According to PET-MAD-S 1.6 (machine-learned potential), Nb₅Ti (space group Cmmm, no. 65) has a bulk elastic modulus of 117 GPa.
At the PET-OMat-S (machine-learned potential) level, Nb5TiC6 (space group C2/m) shows a formation enthalpy of -0.6 eV/atom.
At the HISS level, a slab model of the (110) surface of AgIr₂Mg₃ (film thickness ~11 Å, plane indexed on the ordered lattice, Au replacing the outermost Ag atoms) shows an electronic DOS in a window of about ±0.2 eV centered on the Fermi energy of 0.236 states/eV per atom.
According to r²SCAN, Co₂La₂Mg₃(100) surface (space group C2/m, no. 12) (t_film = 14.9 Å) has an electronic DOS in a window of about ±0.2 eV centered on the Fermi energy of 0.786 states/eV per atom, a spin polarisation in the vicinity of the Fermi level of -12.50 % and a maximum spin magnetic moment on a single atom of 1.362 μB.
At the LAK level, V_O (q = 0) (site 3 of 3) in Ta₂SrK₂O₇ (space group I4/mmm, no. 139) (24-site supercell, all Δμ = 0 relative to the elemental phases) (remark: doubtful: it includes the strain energy of another functional's geometry) shows a formation energy E_f of 6.8 eV.
At the HSEsol level, Mg₂BaSi₂(100) surface (space group I4/mmm, no. 139) (t_film = 13.8 Å) shows a vacuum work function of 3.2 eV.
According to r²SCAN, Ni₄LaCaGe₂(112̄0) surface (space group P6̄m2, no. 187) (t_film = 4.1 Å) has an electronic DOS in a window of about ±0.2 eV centered on the Fermi energy of 0.836 states/eV per atom.
According to r²SCAN, PtIrRaSe₄O₂ (space group C2, no. 5) has a calculated band gap of 0.0 eV.
According to HSE, a (001) slab of cadmium hexafluorozirconate (CdZrF₆) (space group Fm3̄m, no. 225) (t_film = 12.7 Å) has a surface energy per unit area of 0.3 J m-2.
According to HISS, Heusler AlRh₂Mn has a magnetic moment of 1.2 μB/atom.
According to r²SCAN, Zn_Sn in SnCoRhTi (space group F4̄3m, no. 216) (1 in every 8 substituted) (remark: not the ground state) has an electronic DOS in a window of about ±0.4 eV centered on the Fermi energy of 0.286 states/eV per atom, a spin polarisation in the vicinity of the Fermi level of 82.73 %, a net μ_spin per cell of 14 μB and a maximum spin magnetic moment on a single atom of 1.586 μB.
According to PET-OMat-S (machine-learned potential), Cd₂Sn₄Te₅S (space group Cmmm, no. 65) has a G_Hill of 18.38 GPa, a Young's modulus (Voigt–Reuss–Hill average) of 46.39 GPa, a frequency of the highest optical mode at Γ in the computed cell of 210.2 cm^-1, a Poisson's ratio νH in the Hill approximation of 0.262, an aggregate compressional wave velocity VP of 3.042 km/s and a transverse sound velocity vt of the polycrystalline aggregate of 1.727 km/s.
According to r²SCAN, Sc_Ir (q = 0) in BiIrSc (space group F4̄3m, no. 216) (24-atom supercell) has an electronic DOS in a window of about ±0.4 eV centered on the Fermi energy of 0.665 states/eV per atom.
At the HSE level, a (111) slab of cesium hexachlorocerate(IV) (Cs₂CeCl₆) (space group Fm3̄m, no. 225) (t_film = 6.1 Å) shows an E_vac − E_VBM of 8.0 eV.
At the GW (G0W0 from r2SCAN) level, the (100) surface of CaMgGe (space group Pnma) (14.8 Å film) (remark: doubtful: the k-points may have missed a band edge, or a crossing of bands) shows a calculated band gap of 0.6 eV.
According to r²SCAN, the (010) surface of SrCaAuAl (space group Amm2) (4.4 Å film) has an average nearest-neighbor distance of 2.815 Å, a slab thickness d between the centres of the outermost atoms of 3.762 Å and a shortest interatomic distance d_min of 2.524 Å.